DFT results

| Compound | Space group | Case | Theory | Remark | Result |
|---|---|---|---|---|---|
| orthorhombic CdHg2S2Se | Cmc21 | point defect P_S, 1 out of 12 | DFT-PBEsol | - | computed energy gap between occupied and unoccupied states 0.000 eV |
| chalcopyrite ZnGeAs2 | - | point defect Pt_Ge, 1 out of 8 | optB86b-vdW | - | computed energy gap between occupied and unoccupied states 0.000 eV |
| tetragonal Ba2MnWO6 | I4/mmm | point defect Ta_W, 1 out of 4 | HISS | not the ground state | computed energy gap between occupied and unoccupied states 0.000 eV; total spin moment per cell 19 μB; largest atomic spin magnetic moment 4.328 μB |
| columbite-type SnO2 | - | point defect Na_Sn, 1 out of 8 | DD-RSH-CAM | doubtful: the k-mesh, or the interpolation on it, may be too coarse | computed energy gap between occupied and unoccupied states 0.887 eV |
| sphalerite ZnTe | - | point defect Mo_Zn, 1 out of 16 | DFT-HSE06 | - | computed energy gap between occupied and unoccupied states 1.492 eV |
| CuBC4N4 | P-43m | Bi substituting for C, 1 in 16 | HISS | doubtful: the run may have ended in a false, metastable or unconverged electronic or spin state | computed energy gap between occupied and unoccupied states 0.000 eV; total spin moment per cell 0.000 μB; largest atomic spin magnetic moment 0.698 μB |
| trigonal Sn2Ge3Si3 | P3m1 | point defect Al_Ge (next to 3 Si and 1 Sn), (0001) biaxial strain ε_∥ = -1.5% (ordered-cell indexing), 8.33% Al | DFT (LDA) | - | computed energy gap between occupied and unoccupied states 0.000 eV |
| triclinic GeBiTe3 | P-1 | point defect Ga_Ge, 1 out of 6 | DFT-r2SCAN | - | computed energy gap between occupied and unoccupied states 0.000 eV |
| weberite Sr2Sb2O7 | - | neutral point defect V_Sb (site 1 of 2), simulation box of 44 atoms | HISS | - | computed energy gap between occupied and unoccupied states 0.631 eV; total spin moment per cell 5 μB; largest atomic spin magnetic moment 0.880 μB |
| ZrSn2Se6 | - | point defect Sb_Se in a sheet, 1 out of 24 | DFT-HSE06 | - | computed energy gap between occupied and unoccupied states 0.000 eV |
| stannite-type Cu2ZnSnSe4 | - | - | DFT-HSE06 | - | computed energy gap between occupied and unoccupied states 0.638 eV |
| triclinic SbBrCl3 | P1 | - | HSE06+D3(BJ) | - | computed energy gap between occupied and unoccupied states 2.344 eV |
| CuB2SnO6 | P-1 | neutral Cu-on-B antisite, 30-atom cell | DFT-HSE06 | - | computed energy gap between occupied and unoccupied states 2.089 eV; total spin moment per cell 3 μB; largest atomic spin magnetic moment 0.807 μB |
| tetragonal Hf2TiInN | P4/mmm | neutral point defect Ti_In, simulation box of 30 atoms | r²SCAN+SOC | - | computed energy gap between occupied and unoccupied states 0.000 eV |
| monoclinic Li2ZnGeSe4 | Pc | point defect Sb_Se (site 3 of 4), 1 out of 16 | DFT-PBEsol | - | computed energy gap between occupied and unoccupied states 0.380 eV |
| monoclinic In3Ga3PSb5 | Cm | neutral point defect P_Sb (site 4 of 5), simulation box of 36 atoms | DFT-PBEsol | - | computed energy gap between occupied and unoccupied states 0.000 eV |